Simulation summary

| Crystal | System | Method | Remark | Result |
|---|---|---|---|---|
| a-SiOₓ (x = 1.5, Si44O66 model) | reaction Si-Si + H2 → Si-H + H-Si of one molecule with one Si-Si bond, at one 2.36 Å bond picked for a low transition state, with the attacked Si bonded to 2 O and 2 Si, and the leaving Si to 2 O and 2 Si at angles of 97°, 115° and 117° to the bond, in the product | r²SCAN+rVV10 | the glass is a bond-switching model | net atomic charge on the attacked Si (Bader) 2.12 e; Bader charge on the leaving Si atom 2.13 e; atoms-in-molecules (AIM) net charge of the molecule's attacking hydrogen -0.69 e; Bader effective charge of the H atom that undergoes transfer -0.68 e |
| silicon-rich hydrogenated amorphous silicon nitride (SiN:H) with 13% H (modelled as Si52N56H16) | reaction Si-Si + H2 → Si-H + H-Si of one molecule with one Si-Si bond, at one 2.37 Å bond picked for a low product, with the attacked Si bonded to 3 N and 1 Si, and the leaving Si to 3 N and 1 Si at angles of 98°, 98° and 117° to the bond, in the product | r²SCAN+rVV10 | the glass is a bond-switching model | net atomic charge on the attacked Si (Bader) 2.97 e; Bader charge on the leaving Si atom 2.94 e; atoms-in-molecules (AIM) net charge of the molecule's attacking hydrogen -0.71 e; Bader effective charge of the H atom that undergoes transfer -0.66 e |
| amorphous MgSiO3 | reaction Si-O + H2 → Si-H + H-O of one molecule with one Si-O bond, at one 1.62 Å bond picked for a low product, with the attacked Si bonded to 4 O, and the leaving O to 1 Si and 2 Mg at angles of 91° and 170° to the bond, before the molecule comes | r²SCAN+rVV10 | a learned potential made the glass | net atomic charge on the attacked Si (Bader) 3.21 e; Bader charge on the leaving O atom -1.64 e |
| amorphous SiOCN with 11% H (modelled as Si40O40N18C10H14) | reaction Si-O + HBr → Si-Br + H-O of one molecule with one Si-O bond, at one 1.61 Å bond picked as typical, with the attacked Si bonded to 2 O, 1 N and 1 C, and the leaving O to 2 Si at an angle of 152° to the bond, before the molecule comes | r²SCAN+rVV10 | the glass is a bond-switching model | net atomic charge on the attacked Si (Bader) 3.11 e; Bader charge on the leaving O atom -1.64 e |
| H-free amorphous silicon oxycarbide with 9 at.% C (Si42C10O64 model) | reaction Si-C + H2S → Si-SH + H-C of one molecule with one Si-C bond, at one 1.88 Å bond picked as typical, with the attacked Si bonded to 2 O and 2 C, and the leaving C to 4 Si at angles of 87°, 109° and 139° to the bond, with the molecule beside it, before it reacts | r²SCAN+rVV10 | the glass is a bond-switching model | net atomic charge on the attacked Si (Bader) 3.02 e; Bader charge on the leaving C atom -2.75 e; atoms-in-molecules (AIM) net charge of the molecule's sulfur 0.07 e; Bader effective charge of the H atom that undergoes transfer -0.04 e |
| amorphous Si2N2O | reaction Si-O + CH3OH → Si-OCH3 + H-O of one molecule with one Si-O bond, at one 1.61 Å bond picked as typical, with the attacked Si bonded to 3 O and 1 N, and the leaving O to 2 Si at an angle of 114° to the bond, in the product | r²SCAN+rVV10 | a learned potential made the glass; the attacked bond doesn't fully break | net atomic charge on the attacked Si (Bader) 3.21 e; Bader charge on the leaving O atom -1.57 e; atoms-in-molecules (AIM) net charge of the molecule's oxygen -1.39 e; Bader effective charge of the H atom that undergoes transfer 0.69 e |
| a-SiOₓ (x = 1.75, Si40O70 model) | reaction Si-Si + HBr → Si-Br + H-Si of one molecule with one Si-Si bond, at one 2.32 Å bond picked for a low transition state, with the attacked Si bonded to 3 O and 1 Si, and the leaving Si to 3 O and 1 Si at angles of 104°, 114° and 115° to the bond, with the molecule beside it, before it reacts | r²SCAN+rVV10 | the glass is a bond-switching model | net atomic charge on the attacked Si (Bader) 2.51 e; Bader charge on the leaving Si atom 2.41 e; atoms-in-molecules (AIM) net charge of the molecule's bromine -0.16 e; Bader effective charge of the H atom that undergoes transfer 0.18 e |
| Zn2SiO4 glass | reaction Si-O + CH3OH → Si-OCH3 + H-O of one molecule with one Si-O bond, molecule placed beside a representative 1.62 Å Si–O bond prior to reaction, attacked Si with 4 O neighbours, leaving O with 1 Si and 2 Zn at 120°, 141° to the bond | r²SCAN+rVV10 | a learned potential made the glass; other bonds change too | net atomic charge on the attacked Si (Bader) 3.23 e; Bader charge on the leaving O atom -1.50 e; atoms-in-molecules (AIM) net charge of the molecule's oxygen -1.25 e; Bader effective charge of the H atom that undergoes transfer 0.67 e |
| TiSi2O6 glass | reaction Si-O + NH3 → Si-NH2 + H-O of one molecule with one Si-O bond, at one 1.61 Å bond picked for a low product, with the attacked Si bonded to 4 O, and the leaving O to 1 Si and 1 Ti at an angle of 159° to the bond, before the molecule comes | r²SCAN+rVV10 | a learned potential made the glass | net atomic charge on the attacked Si (Bader) 3.25 e; Bader charge on the leaving O atom -1.40 e |
| a-SiCN:H with 21 at.% H (modeled as Si46N32C26H28) | reaction Si-H + HCl → Si-Cl + H2 of one molecule with one Si-H bond, at one 1.49 Å bond picked for a low transition state and for a low product, with the attacked Si bonded to 1 H, 2 N and 1 C, and the leaving H to 1 Si, at the transition state | r²SCAN+rVV10 | the glass is a bond-switching model | net atomic charge on the attacked Si (Bader) 2.85 e; Bader charge on the leaving H atom -0.35 e; atoms-in-molecules (AIM) net charge of the molecule's chlorine -0.65 e; Bader effective charge of the H atom that undergoes transfer 0.21 e |
| hydrogenated amorphous silicon-carbon alloy (a-SiC:H) with 42 at.% H (model composition Si40C44H60) | reaction Si-H + CH3OH → Si-OCH3 + H2 of one molecule with one Si-H bond, at one 1.49 Å bond picked as typical, with the attacked Si bonded to 1 H and 3 C, and the leaving H to 1 Si, with the molecule beside it, before it reacts | r²SCAN+rVV10 | the glass is a bond-switching model | net atomic charge on the attacked Si (Bader) 2.76 e; Bader charge on the leaving H atom -0.67 e; atoms-in-molecules (AIM) net charge of the molecule's oxygen -1.19 e; Bader effective charge of the H atom that undergoes transfer 0.61 e |
| amorphous H12Si108 (a-Si:H, 10 at.% H) | reaction Si-H + H2S → Si-SH + H2 of one molecule with one Si-H bond, at one 1.49 Å bond picked for a low transition state, with the attacked Si bonded to 1 H and 3 Si, and the leaving H to 1 Si, at the transition state | r²SCAN+rVV10 | a learned potential made the glass; other bonds change too | net atomic charge on the attacked Si (Bader) 0.08 e; Bader charge on the leaving H atom -0.10 e; atoms-in-molecules (AIM) net charge of the molecule's sulfur -0.54 e; Bader effective charge of the H atom that undergoes transfer 0.06 e |